r2SCAN+rVV10 run on Ba₃SrTa₂O₉ in P3̄m1, Zn_Ta, 1 in 4 finished: net spin moment of the cell = 3 μB, largest spin moment on one atom = 0.616 μB
HSE06 run on Sn₂AsTe in R3m, Al_As, 1 in 7 finished: density of states within about 0.4 eV of the Fermi level = 0.349 states/eV per atom